At the r2SCAN level, the (103) surface of CeAg2Ge2 in I4/mmm (Ag termination above Ge) shows an isotropic part of the surface stress tensor (positive for tension) of 0.8 N/m.
According to r2SCAN, the (100) surface of BaAu3Ge in P4/nmm (half a layer of BaAuGe termination above 2 Au) has an isotropic part of the surface stress tensor (positive for tension) of 0.4 N/m.
According to r2SCAN, the (10-14) surface of SrGaGe in P6_3/mmc (GaGe termination above GaGe and 4 Sr) has an isotropic part of the surface stress tensor (positive for tension) of 1.0 N/m.
According to r2SCAN, the (001) surface of Mg2C3 in C2/m (Mg termination above C) has an isotropic part of the surface stress tensor (positive for tension) of 1.6 N/m.
According to r2SCAN, the (001) surface of Fe2Al3 in I4/mmm (Al termination above Fe) has an isotropic part of the surface stress tensor (positive for tension) of 1.8 N/m.
At the r2SCAN level, the (112) surface of ZrPtZn5 in P4/mmm (2 Zn termination above ZrPtZn) shows an isotropic part of the surface stress tensor (positive for tension) of 0.4 N/m.
At the r2SCAN level, the (10-10) surface of PrCuCd in P-62m (Pr termination above Cu) shows an isotropic part of the surface stress tensor (positive for tension) of 0.9 N/m.
According to r2SCAN, the (100) surface of V2W2Mo3 in C2/m (V termination above Mo) has an isotropic part of the surface stress tensor (positive for tension) of 1.5 N/m.